Calculated properties

According to GGA-PBEsol, Bi substituting for Ti in TiAu4 [C2/m] (1 in 6) has a substitutional energy of 2.3 eV.
According to r²SCAN, the (110) surface of La2Rh2Ga [Cmce] (10.1 Å film) has a vacuum work function of 3.1 eV.
At the GGA-PBEsol level, BaRhPt2Ga4 [R-3m] shows a compression modulus of 91 GPa.
At the DFT-LDA level, ZrIr6Al5 (010) [Cmmm, orthorhombic] (d_slab = 12.5 Å) (remark: doubtful: it includes the strain energy of another functional's geometry) shows a γ_surf of 2.7 J m⁻².